Formula; Symmetry; Theory; Result
IrRhCdIn; F-43m; PET-OMat-S (machine-learned potential); softest optical mode frequency at q = 0 (negative if unstable) 121.3 cm^-1
Al4Se3O2; C2/m; PET-MAD-S 1.6 (machine-learned potential); "G_H 34.00 GPa; Hill-averaged Young's modulus 87.66 GPa; ν_H 0.289; polycrystalline longitudinal sound velocity 5.186 km s⁻¹; transverse elastic wave velocity in the polycrystal 2.824 km s⁻¹; θ_D^el 369.8 K"